DFT results

When the gas-phase EI fragmentation pathway InFCl₂ + e⁻ → InCl₂ + F⁺ + 2e⁻ is calculated with r2SCAN-D4//ωB97X-D3(BJ) (remark: not checked against measurements), the thermochemical reaction threshold ΔE(0 K) is 21.94 eV.

When indium substituting for tin in tetragonal rutile SnO₂ is calculated with r2SCAN with HSE06 band edges + a polaron self-interaction correction (remark: this method missed its lab check on levels), the ZPL position for electron capture by a center of charge 0 is 2.00 eV, the Franck–Condon shift for electron capture at charge 0 is 1.02 eV, the average vibrational quantum for electron capture by a centre of charge 0 is 50 meV, the lower limit on the Huang–Rhys factor for electron capture by a center of charge 0 is 20.5, the classical electron capture barrier for charge state 0 is 0.23 eV and the emission linewidth at 300 K for electron capture by the 0 charge state is 0.62 eV.

When gaseous IrBr(CO)2⁻ (doublet, anion of: bromodicarbonyliridium) is calculated with ωB97X-D3(BJ), the q_Hirshfeld(Ir) is -0.13 e, the q_Hirshfeld(Br) is -0.43 e, the lowest Hirshfeld charge on any carbonyl ligand is -0.23 e, the most positive Hirshfeld fragment charge of any coordinated CO is -0.21 e, the spin population (Hirshfeld) of the iridium atom is 0.55 and the spin population (Hirshfeld) of the bromine atom is 0.09.

We ran DFT-HSE06 on oxygen vacancy with 2 incorporated hydrogen atoms near the interface of amorphous Al₂O₃ on amorphous InGaZnO₄ (6.4 Å into the amorphous InGaZnO4 from interface 1) (remark: one site in one model; the defect moves or rebonds away from this site; a lower structure may be missing; the passivant doesn't stay bonded at the defect; its depth differs with its charge; includes a wider rearrangement of the stack; not checked against measurements) and found that its energy gained by binding 2 separate interstitial H atoms from 4.7 Å into a-InGaZnO₄ (positive if bound), E_F at the top of the a-InGaZnO₄ valence band is -1.53 eV and its binding energy (positive if bound) relative to 2 separate atoms of interstitial H 4.7 Å into the amorphous InGaZnO₄, Fermi level at mid-gap of amorphous InGaZnO₄ is -1.53 eV.

We ran r2SCAN+rVV10 on NiO(100), bare before modification, with each of 5.8 O per nm² replaced by 2 Cl (1.38 nm² cell) (remark: a rebuilt layer, which a real surface needn't reach) and found that its mean Bader charge before the modification, lifted surface Ni bonded to 4 Cl of the added atoms is 1.24 e and its average Bader atomic charge after the modification, for lifted surface Ni bonded to 4 of the added Cl is 1.11 e.

We ran DFT (LDA) on wurtzite GaN co-doped with Ca (16.7% of cation sites) and Ta (8.33% of cation sites) (stress-free, one quasi-random Ga36Ca8Ta4N48 cell, single domain) (remark: not checked against measurements) and found that its elastic stiffness constant C11 is 265 GPa, its elastic stiffness constant C12 is 127 GPa, its elastic stiffness constant C13 is 111 GPa, its elastic stiffness constant C33 is 252 GPa and its elastic stiffness constant C44 is 66 GPa.

When N on O's site in amorphous In-Ga-Zn oxide (In:Ga:Zn = 5:1:6) (at an O site originally bonded to Zn at 1.91 Å, Zn at 1.93 Å, Zn at 1.94 Å, Zn at 1.98 Å) is calculated with DFT-r2SCAN (remark: a learned potential made the glass; not checked against measurements, and a related check on crystals missed; a single hole may be bound too weakly; one site in one model; the holes would rather be in the valence band), the effective U parameter (correlation energy) is 0.83 eV.

When an adlayer of atomic O on Ni(111) (0.85 nm² cell) is calculated with r2SCAN+rVV10//rev-vdW-DF2 (remark: not checked against measurements), the mean reaction energy per adsorbate for forming the adlayer from O₂(g), at 16.5 nm⁻² is -1.53 eV.